Computed values

r2SCAN on HSE06 geometries gives the point defect Siᵢ in diamond cubic elemental silicon in Fd-3m (charge -1, spin 1/2, about C2v symmetry, nucleus: Si with 4 Si at 2.34 to 2.35 Å, 3.98 Å from the atom with the most spin, mean of 4 alike) (remark: probably depends on the cell's size; sensitive to the k-mesh) a Voronoi spin population of the atom of 0.010 electrons.